Calculated properties

## polar orthorhombic (Pca21) HfO2 with Ce on 6.25% of the cation sites, (001) film at -1% biaxial strain, one quasi-random Hf30Ce2O64 cell, uniform polarization reversal with oxygen crossing the cation planes, through Pbcm
r²SCAN+rVV10 results
remark: this method missed its lab check; real films switch at far lower fields
intrinsic coercive field from the maximum slope of the switching path, forward: 19.7 MV/cm
intrinsic coercive field from the maximum slope of the switching path, backward: 19.6 MV/cm

## wurtzite-structure AlN with an overall cation-site Sc fraction of 41.7% and the dopants placed only in every other basal plane, stress-free Al28Sc20N48 supercell, coherent polarization reversal via the layered hexagonal structure
r²SCAN+rVV10 results
remark: this method missed its lab check; real films switch at far lower fields
intrinsic coercive field from the maximum slope of the switching path, forward: 13.4 MV/cm
intrinsic coercive field from the maximum slope of the switching path, backward: 13.4 MV/cm

## 6.25 cat% La-doped polar orthorhombic HfO2 (Pca21) with charge-compensating vacancies on 1.56% of the oxygen sites and dopants sequentially filling neighboring cation layers perpendicular to the c axis, unstressed, Hf30La2O63 simulation cell, uniform polarization switching through a tetragonal intermediate structure
PBEsol results
remark: the same calculation in r2SCAN+rVV10 missed its lab check; the tetragonal structure is distorted; real films switch at far lower fields
intrinsic coercive field from the maximum slope of the switching path, forward: 20.9 MV/cm
intrinsic coercive field from the maximum slope of the switching path, backward: 8.4 MV/cm

## polar Pca2₁ phase of Hf0.5Zr0.5O2 with 12.5 cat.% Nb and N on 6.25% of anion sites, no applied stress, one quasirandom Hf14Zr14Nb4O60N4 supercell, single-domain homogeneous reversal, Pbcm-mediated, O crossing from one side of the cation planes to the other
LDA results
remark: the same calculation in r2SCAN+rVV10 missed its lab check; real films switch at far lower fields
intrinsic coercive field from the maximum slope of the switching path, forward: 16.4 MV/cm
intrinsic coercive field from the maximum slope of the switching path, backward: 16.7 MV/cm

## vacancy-compensated Sc-doped Pca2₁ Hf0.5Zr0.5O2, Sc on 6.25% of cation sites and vacancies on 1.56% of O sites, (001) thin film, in-plane biaxial strain 0%, one Hf15Zr15Sc2O63 quasirandom supercell, homogeneous ferroelectric switching with the path passing through the tetragonal polymorph
r2SCAN results
remark: the same calculation in r2SCAN+rVV10 missed its lab check; real films switch at far lower fields
intrinsic coercive field from the maximum slope of the switching path, forward: 12.4 MV/cm
intrinsic coercive field from the maximum slope of the switching path, backward: 10.8 MV/cm

## polar orthorhombic (Pca21) HfO2 with Te on 6.25% of the cation sites, no applied stress, one quasirandom Hf30Te2O64 supercell, single-domain homogeneous reversal, Pbcm-mediated, O crossing from one side of the cation planes to the other
PBEsol results
remark: the same calculation in r2SCAN+rVV10 missed its lab check; real films switch at far lower fields
intrinsic coercive field from the maximum slope of the switching path, forward: 18.8 MV/cm
intrinsic coercive field from the maximum slope of the switching path, backward: 18.8 MV/cm

## vacancy-compensated Ca-doped Pca2₁ ZrO2, Ca on 3.12% of cation sites and vacancies on 1.56% of O sites, Zr31CaO63 SQS (one configuration), (111) film strained biaxially by -1%, collective polarization reversal, anions crossing the cation planes, Pbcm-mediated
r²SCAN+rVV10 results
remark: this method missed its lab check; real films switch at far lower fields
intrinsic coercive field from the maximum slope of the switching path, forward: 14.3 MV/cm
intrinsic coercive field from the maximum slope of the switching path, backward: 14.5 MV/cm

## polar orthorhombic (Pca21) Hf0.5Zr0.5O2 with Ge on 3.12% of the cation sites, stress-free, single Zr16Hf15GeO64 special quasirandom structure, collective polarization reversal through the nonpolar tetragonal intermediate
PBEsol results
remark: the same calculation in r2SCAN+rVV10 missed its lab check; real films switch at far lower fields
intrinsic coercive field from the maximum slope of the switching path, forward: 11.4 MV/cm
intrinsic coercive field from the maximum slope of the switching path, backward: 10.9 MV/cm

## vacancy-compensated Y-doped Pca2₁ Hf0.5Zr0.5O2, Y on 6.25% of cation sites and vacancies on 1.56% of O sites, Hf15Zr15Y2O63 SQS (one configuration), (111) film strained biaxially by -3%, collective polarization reversal, anions crossing the cation planes, Pbcm-mediated
PBEsol results
remark: the same calculation in r2SCAN+rVV10 missed its lab check; real films switch at far lower fields
intrinsic coercive field from the maximum slope of the switching path, forward: 14.5 MV/cm
intrinsic coercive field from the maximum slope of the switching path, backward: 14.0 MV/cm

## polar orthorhombic (Pca21) ZrO2 with Y on 6.25% of the cation sites, Ce on 3.12% of the cation sites and compensating vacancies on 1.56% of the O sites, stress-free, one quasi-random Zr29Y2CeO63 cell, uniform polarization reversal through the tetragonal structure
PBEsol results
remark: the same calculation in r2SCAN+rVV10 missed its lab check; real films switch at far lower fields
intrinsic coercive field from the maximum slope of the switching path, forward: 7.1 MV/cm
intrinsic coercive field from the maximum slope of the switching path, backward: 4.9 MV/cm

## Gd–Sc co-doped polar o-phase HfO2 (Pca2_1) with Gd on 6.25% and Sc on 6.25% of cation sites, compensated by vacancies on 3.12% of O sites, stress-free, single Hf28Gd2Sc2O62 special quasirandom structure, collective polarization reversal through the nonpolar tetragonal intermediate
r2SCAN results
remark: the same calculation in r2SCAN+rVV10 missed its lab check; real films switch at far lower fields
intrinsic coercive field from the maximum slope of the switching path, forward: 10.4 MV/cm
intrinsic coercive field from the maximum slope of the switching path, backward: 8.0 MV/cm

## polar orthorhombic (Pca21) ZrO2 with Al on 12.5% of the cation sites and Nb on 12.5% of the cation sites, stress-free, one quasi-random Zr24Al4Nb4O64 cell, uniform polarization reversal with the polar and spacer layers swapping roles
r2SCAN results
remark: the same calculation in r2SCAN+rVV10 missed its lab check; real films switch at far lower fields
intrinsic coercive field from the maximum slope of the switching path, forward: 4.0 MV/cm
intrinsic coercive field from the maximum slope of the switching path, backward: 3.3 MV/cm

## wurtzite AlN with 16.7% B on the cation sublattice, (0001) thin film, in-plane biaxial strain +2%, one Al40B8N48 quasirandom supercell, homogeneous ferroelectric switching along the path through the planar h-BN-like configuration
LDA results
remark: the same calculation in r2SCAN+rVV10 missed its lab check; real films switch at far lower fields
intrinsic coercive field from the maximum slope of the switching path, forward: 31.1 MV/cm
intrinsic coercive field from the maximum slope of the switching path, backward: 31.0 MV/cm

## wurtzite GaN co-doped with Ca (16.7% of cation sites) and Ta (8.33% of cation sites), σ = 0, Ga36Ca8Ta4N48 SQS (one configuration), homogeneous P reversal, wurtzite → h-BN-like → inverted wurtzite
LDA results
remark: the same calculation in r2SCAN+rVV10 missed its lab check; real films switch at far lower fields
intrinsic coercive field from the maximum slope of the switching path, forward: 31.6 MV/cm
intrinsic coercive field from the maximum slope of the switching path, backward: 28.6 MV/cm

## polar orthorhombic (Pca21) ZrO2 with Ge on 6.25% of the cation sites, biaxially strained (+2%) (111) film, single Zr30Ge2O64 SQS, coherent polarization reversal by exchange of the polar and nonpolar spacer layers
r²SCAN+rVV10 results
remark: this method missed its lab check; the polar phase is strongly distorted; real films switch at far lower fields
intrinsic coercive field from the maximum slope of the switching path, forward: 3.7 MV/cm
intrinsic coercive field from the maximum slope of the switching path, backward: 3.7 MV/cm

## polar orthorhombic (Pca21) HfO2 with Y on 6.25% of the cation sites and Ta on 6.25% of the cation sites, stress-free, one quasi-random Hf28Y2Ta2O64 cell, uniform polarization reversal with the polar and spacer layers swapping roles
PBEsol results
remark: the same calculation in r2SCAN+rVV10 missed its lab check; another path to the same state is lower; real films switch at far lower fields
intrinsic coercive field from the maximum slope of the switching path, forward: 15.0 MV/cm
intrinsic coercive field from the maximum slope of the switching path, backward: 14.9 MV/cm

## wurtzite ZnO with 25% Sr on the cation sublattice, σ = 0, Zn36Sr12O48 SQS (one configuration), homogeneous P reversal, wurtzite → h-BN-like → inverted wurtzite
PBEsol results
remark: the same calculation in r2SCAN+rVV10 missed its lab check; real films switch at far lower fields
intrinsic coercive field from the maximum slope of the switching path, forward: 19.7 MV/cm
intrinsic coercive field from the maximum slope of the switching path, backward: 18.8 MV/cm

## polar orthorhombic (Pca21) HfO2 with Al on 6.25% of the cation sites and F on 3.12% of the anion sites, stress-free, one quasi-random Hf30Al2O62F2 cell, uniform polarization reversal with the polar and spacer layers swapping roles
r2SCAN results
remark: the same calculation in r2SCAN+rVV10 missed its lab check; real films switch at far lower fields
intrinsic coercive field from the maximum slope of the switching path, forward: 15.5 MV/cm
intrinsic coercive field from the maximum slope of the switching path, backward: 15.9 MV/cm

## vacancy-compensated Al-doped Pca2₁ HfO2, Al on 6.25% of cation sites and vacancies on 1.56% of O sites, (111) thin film, in-plane biaxial strain +1%, one Hf30Al2O63 quasirandom supercell, homogeneous ferroelectric switching with the path passing through the tetragonal polymorph
r²SCAN+rVV10 results
remark: this method missed its lab check; the tetragonal structure is distorted; real films switch at far lower fields
intrinsic coercive field from the maximum slope of the switching path, forward: 12.1 MV/cm
intrinsic coercive field from the maximum slope of the switching path, backward: 7.6 MV/cm

## wurtzite AlN with In on 33.3% of the cation sites, stress-free, one quasi-random Al32In16N48 cell, uniform polarization reversal through the layered hexagonal structure
r²SCAN+rVV10 results
remark: this method missed its lab check; real films switch at far lower fields
intrinsic coercive field from the maximum slope of the switching path, forward: 36.5 MV/cm
intrinsic coercive field from the maximum slope of the switching path, backward: 36.8 MV/cm

## wurtzite GaN with Er on 41.7% of the cation sites, stress-free, one quasi-random Ga28Er20N48 cell, uniform polarization reversal through the layered hexagonal structure
LDA results
remark: the same calculation in r2SCAN+rVV10 missed its lab check; real films switch at far lower fields
intrinsic coercive field from the maximum slope of the switching path, forward: 16.6 MV/cm
intrinsic coercive field from the maximum slope of the switching path, backward: 18.8 MV/cm

## polar orthorhombic (Pca21) ZrO2 with Ti on 12.5% of the cation sites, stress-free, single Zr28Ti4O64 special quasirandom structure, collective polarization reversal through the nonpolar tetragonal intermediate
r2SCAN results
remark: the same calculation in r2SCAN+rVV10 missed its lab check; real films switch at far lower fields
intrinsic coercive field from the maximum slope of the switching path, forward: 9.7 MV/cm
intrinsic coercive field from the maximum slope of the switching path, backward: 9.0 MV/cm

## polar orthorhombic (Pca21) HfO2 with uncompensated vacancies on 3.12% of the O sites, (111) film at -2% biaxial strain, Hf32O62 cell, uniform polarization reversal with oxygen crossing the cation planes, through Pbcm
LDA results
remark: the same calculation in r2SCAN+rVV10 missed its lab check; real films switch at far lower fields
intrinsic coercive field from the maximum slope of the switching path, forward: 15.1 MV/cm
intrinsic coercive field from the maximum slope of the switching path, backward: 15.1 MV/cm

## polar Pca2₁ orthorhombic Hf0.5Zr0.5O2, mechanically free, single SQS configuration Hf16Zr16O64, uniform polarization flip, spacer layers turn polar and polar layers turn into spacers
r²SCAN+rVV10 results
remark: this method missed its lab check; another path to the same state is lower; real films switch at far lower fields
intrinsic coercive field from the maximum slope of the switching path, forward: 17.2 MV/cm
intrinsic coercive field from the maximum slope of the switching path, backward: 17.3 MV/cm

## w-AlN with 12.5% Hf and 4.17% compensating vacancies on the cation sublattice, σ = 0, Al40Hf6N48 SQS (one configuration), homogeneous P reversal, wurtzite → h-BN-like → inverted wurtzite
LDA results
remark: the same calculation in r2SCAN+rVV10 missed its lab check; real films switch at far lower fields
intrinsic coercive field from the maximum slope of the switching path, forward: 16.0 MV/cm
intrinsic coercive field from the maximum slope of the switching path, backward: 15.9 MV/cm

## Y–Ga co-doped polar o-phase Hf0.5Zr0.5O2 (Pca2_1) with Y on 3.12% and Ga on 3.12% of cation sites, compensated by vacancies on 1.56% of O sites, no applied stress, one quasirandom Hf15Zr15YGaO63 supercell, single-domain homogeneous reversal, Pbcm-mediated, O crossing from one side of the cation planes to the other
LDA results
remark: the same calculation in r2SCAN+rVV10 missed its lab check; real films switch at far lower fields
intrinsic coercive field from the maximum slope of the switching path, forward: 16.3 MV/cm
intrinsic coercive field from the maximum slope of the switching path, backward: 15.9 MV/cm

## polar orthorhombic (Pca21) ZrO2 with Gd on 6.25% of the cation sites and Ta on 6.25% of the cation sites, stress-free, one quasi-random Zr28Gd2Ta2O64 cell, uniform polarization reversal through the tetragonal structure
r2SCAN results
remark: the same calculation in r2SCAN+rVV10 missed its lab check; probably an upper bound; real films switch at far lower fields
intrinsic coercive field from the maximum slope of the switching path, forward: 9.8 MV/cm
intrinsic coercive field from the maximum slope of the switching path, backward: 8.1 MV/cm

## polar orthorhombic (Pca21) ZrO2 with Y on 3.12% of the cation sites and Nb on 3.12% of the cation sites, no applied stress, one quasirandom Zr30YNbO64 supercell, single-domain homogeneous reversal, Pbcm-mediated, O crossing from one side of the cation planes to the other
r2SCAN results
remark: the same calculation in r2SCAN+rVV10 missed its lab check; real films switch at far lower fields
intrinsic coercive field from the maximum slope of the switching path, forward: 14.6 MV/cm
intrinsic coercive field from the maximum slope of the switching path, backward: 14.7 MV/cm

## vacancy-compensated Co-doped Pca2₁ Hf0.5Zr0.5O2, Co on 3.12% of cation sites and vacancies on 1.56% of O sites, no applied stress, one quasirandom Zr16Hf15CoO63 supercell, single-domain homogeneous reversal, Pbcm-mediated, O crossing from one side of the cation planes to the other
r2SCAN results
remark: the same calculation in r2SCAN+rVV10 missed its lab check; real films switch at far lower fields
intrinsic coercive field from the maximum slope of the switching path, forward: 16.1 MV/cm
intrinsic coercive field from the maximum slope of the switching path, backward: 16.2 MV/cm

## Y–Si co-doped polar o-phase ZrO2 (Pca2_1) with Y on 12.5% and Si on 6.25% of cation sites, compensated by vacancies on 3.12% of O sites, no applied stress, one quasirandom Zr26Y4Si2O62 supercell, single-domain homogeneous reversal, Pbcm-mediated, O crossing from one side of the cation planes to the other
PBEsol results
remark: the same calculation in r2SCAN+rVV10 missed its lab check; real films switch at far lower fields
intrinsic coercive field from the maximum slope of the switching path, forward: 16.9 MV/cm
intrinsic coercive field from the maximum slope of the switching path, backward: 23.3 MV/cm

## wurtzite GaN co-doped with Mg (8.33% of cation sites) and Ti (8.33% of cation sites), σ = 0, Ga40Mg4Ti4N48 SQS (one configuration), homogeneous P reversal, wurtzite → h-BN-like → inverted wurtzite
r2SCAN results
remark: the same calculation in r2SCAN+rVV10 missed its lab check; real films switch at far lower fields
intrinsic coercive field from the maximum slope of the switching path, forward: 33.5 MV/cm
intrinsic coercive field from the maximum slope of the switching path, backward: 32.5 MV/cm

## wurtzite AlN with Sc on 41.7% of the cation sites, stress-free, one quasi-random Al28Sc20N48 cell, uniform polarization reversal through the layered hexagonal structure
r2SCAN results
remark: the same calculation in r2SCAN+rVV10 missed its lab check; probably an upper bound; real films switch at far lower fields
intrinsic coercive field from the maximum slope of the switching path, forward: 8.5 MV/cm
intrinsic coercive field from the maximum slope of the switching path, backward: 8.7 MV/cm